First-principles data

## clean h-La2O3(0001) surface, Cl atom (in ClMoO2; bonded to Mo) of the adsorbed product of the step MoO2Cl2 → MoO2Cl* + Cl*, areal coverage of 0.83 per square nanometer
HSE06 ΔSCF on r2SCAN+rVV10 geometries results
remark: its lab check passed, but had no case like this; the product may have lower forms; a little less sure, as it converged slowly
core-level Cl 2p3/2 binding energy (from the vacuum level of the adsorbate-free surface, calibrated to one measured line): 202.74 eV

## shorted FeCAP made of (001)-oriented Pca21 Hf0.5Zr0.5O2 and (111)-oriented, titanium-terminated TiN electrodes, 8 cation planes thick, ordered alloy, at -2% biaxial strain, rock-salt TiN strained to fit the film, abrupt single-domain model, polarization counted from cubic fluorite, at the interface that the polarization points toward
r2SCAN+rVV10 results
remark: not checked against measurements; the film reconstructed here
distance from the film's outermost cations to the electrode's first plane: 2.61 Å
buckling of the electrode's first plane: 0.25 Å
Bader charge of the nearer half of the electrode: 5.55 e/nm²
mean Bader charge of the film's outermost O: -1.40 e
greatest height of the film's O beyond its outermost cations: 1.46 Å